DFT results

the gas-phase dissociative electron attachment e⁻ + TaCl4(OPh) → TaCl3(OPh)⁻ + Cl
functional: PBE0-D3(BJ)//ωB97X-D3(BJ)
remark: not checked against measurements
thermochemical reaction threshold ΔE(0 K): 2.28 eV

gas-phase dissociative ionization e⁻ + MeNHNH2 → CH3NHNH⁺ + H + 2 e⁻, parent molecule: methylhydrazine
functional: ωB97M-V//ωB97X-D3(BJ)
thermochemical reaction threshold ΔE(0 K): 10.38 eV

the gas-phase dissociative ionization e⁻ + BiS → Bi + S⁺ + 2 e⁻
functional: B2GP-PLYP-D3(BJ)//ωB97X-D3(BJ)
remark: not checked against measurements
thermochemical reaction threshold ΔE(0 K): 13.52 eV

gas-phase ion-pair formation e⁻ + Ta(NEt)I3 → Ta(NEt)I2⁺ + I⁻ + e⁻
functional: r²SCAN-D4//ωB97X-D3(BJ)
remark: not checked against measurements
thermochemical reaction threshold ΔE(0 K): 7.89 eV